formula  space group  method  N(E) within ~0.2 eV of EF [states/eV per atom]
Rh3PdGa2  P2/m  HISS  0.383